First-principles data

Task: estimate the harmonic transition-state theory on r2SCAN+rVV10//rev-vdW-DF2 result for the reaction Sc(N(CH3)2)2* → Sc(N(CH3)2)* + N(CH3)2* on Sc/Si-terminated ScSi(010) (axes c < a < b) (remark: the same calculation in rev-vdW-DF2 missed its lab check on barriers; the saddle has no imaginary mode on a rigid slab).
Answer: log10(k1/s⁻¹), forward step, T = 200 °C 0.5, log10(k1/s⁻¹), forward step, T = 300 °C 2.7, log10(k1/s⁻¹), forward step, T = 400 °C 4.3 and log10 of the site-normalized backward rate constant in s⁻¹ at unit coverages, 300 °C 10.7

Q: What does RPBE//r2SCAN+rVV10 give for the reaction OH(surface) + 1/2 Cl2(g) → Cl(surface) + 1/2 O2(g) + 1/2 H2(g) on rearranged form of hydroxylated tetragonal SrTiO3(001), SrO-ended, with OH that bridge two Sr and lattice OH, after replacing 6.6 OH per nm² by Cl (1.21 nm² cell) (remark: not checked against measurements; a rebuilt layer, which a real surface needn't reach)?
A: The average reaction energy from zero to this coverage is 0.68 eV.